Computed values

As measured, unstrained SnSe2 (CdI2 type, P-3m1) has a smallest direct gap of 1.62 eV (single crystal, 300 K, forbidden direct transitions, optical absorption edge). According to HSE06+D3, CdI2-type SnSe$_2$ (under +3.38% shear between [11$\bar{2}$0] and [0001]) has a theoretical E$_g$^dir of 1.961 eV, a strain-induced change in total energy of 0.555 meV per atom and a shear stress σ$_s$ of 0.204 GPa.
At the PET-OMat-S (machine-learned potential) level, Lu$_2$S$_2$Te [P$\bar{3}$m1, trigonal] shows a formation energy per atom of -1.77 eV atom⁻¹.
According to PET-MAD-S 1.6 (machine-learned potential), BaCF [C2/m, monoclinic] (+1.2% (001) biaxial strain) has a strain-induced change in total energy of 1.616 meV per atom and a mean in-plane stress σ$_∥$ (positive = tensile) of 0.945 GPa.
At the DFT (PBEsol) level, Ti2MoIr [Fm-3m] shows a mean density of states in a window of roughly ±0.2 eV centred on E$_F$ of 0.803 states/eV per atom, an average v$_F$ of 4.032 10⁵ m/s, a G$_{VRH}$ of 97.96 GPa, a polycrystalline Young's modulus (Hill) of 256.9 GPa, an elastic tensor component C$_{11}$ of 385.8 GPa and an elastic tensor component C$_{12}$ of 147.8 GPa.